r2SCAN with half a core hole predicts that an O atom (neighbours Ga at 1.82 Å (which has 4 O), Ga at 1.84 Å (4 O), Zn at 1.99 Å (4 O)) in amorphous Ga-Zn mixed oxide with a molar Ga-to-Zn ratio of 5:1 (sample 5, generated by quenching, no defect introduced, smeared by 1 eV, energy axis anchored to the peak position measured for ZnO) (remark: such values missed their lab check; a learned potential made the glass) has an E_peak (O K-edge XAS, peak 5 of 5) of 547.1 eV. LDA on PBEsol geometries predicts that amorphous solid Mo36Si24C40 (from a melt-quench simulation) (remark: some light atoms bonded to each other; a learned potential made the glass) has an electronic density of states at the Fermi energy of 0.40 states/(eV atom). r2SCAN-D4/SMD//B3LYP-D4 gives the oxidation of the Si–H bond in the SiGe cluster model Si(GeH3)3–H by H2SO5 in aqueous solution (1 mol dm⁻³ preassociated etchant, 3 further water molecules treated explicitly, oxidation in one elementary step) (remark: this method missed its lab check; the change with temperature is unreliable; B3LYP-D4 and ωB97M-V disagree, so the saddle may be misplaced) a log10 of the Eyring rate constant per bond (s⁻¹) at 80 °C and 1 M preassociated etchant of 0.6 and a log10 of the Eyring rate constant per bond (s⁻¹) at 130 °C and 1 M preassociated etchant of 1.0. ωB97M-V/SMD//B3LYP-D4 with 12 explicit outer waters predicts that the aqueous equilibrium [La(H2O)9]³⁺ + Br⁻ ⇌ [LaBr(H2O)7]²⁺ + 2 H2O (remark: this method missed its lab check; the method's mean absolute error on like measurements is 2.5 log units; a species often fell apart among outer waters) has a log10 of the stability constant at 25 °C of -4.2 and a ΔG° of reaction at 25 °C of 24.1 kJ/mol.